| Compound | Space group | System | Theory | Remark | top zone-centre optical mode [1/cm] |
|---|---|---|---|---|---|
| Sr3AsFBr2 | P4/mmm | - | HSE06 | without LO-TO splitting | 193 |
| orthorhombic Hf1 Mo2 Si6 | No. 21 | - | PET-OMat-S (machine-learned potential) | without LO-TO splitting | 410 |
| orthorhombic Br2 Cl1 Na3 | No. 63 | - | SevenNet-l3i5 (machine-learned potential) | without LO-TO splitting | 206 |
| orthorhombic Al3 Sr2 | No. 43 | - | GGA-PBEsol | without LO-TO splitting | 324 |
| trigonal C4 Hf2 Si1 Ti1 | No. 156 | - | GGA-PBEsol | without LO-TO splitting | 760 |
| CuIn2AsSe2 | I-4m2 | -3% biaxial strain in the (001) plane | BEEF-vdW | without LO-TO splitting | 217 |
| orthorhombic lithium metastannate | No. 65 | +1.2% uniaxial deformation along [100] | rigid-ion Morse (force field) | without LO-TO splitting | 749 |
| RhAlI6 | C2 | - | HSE06+D3 | without LO-TO splitting | 265 |
| rhombohedral Sb3 Se2 | No. 166 | biaxially strained by -3.6% in the (0001) plane, cell otherwise fixed | GGA-PBEsol | without LO-TO splitting | 186 |
| cubic In1 Rh2 Zn1 | No. 225 | - | CHGNet 0.3.0 (machine-learned potential) | without LO-TO splitting | 129 |
| tetragonal Al2 Ru3 W1 | No. 123 | - | optB88-vdW | without LO-TO splitting | 347 |
| orthorhombic C1 Ge5 Si2 | No. 35 | - | GFN1-xTB (tight binding) | without LO-TO splitting | 564 |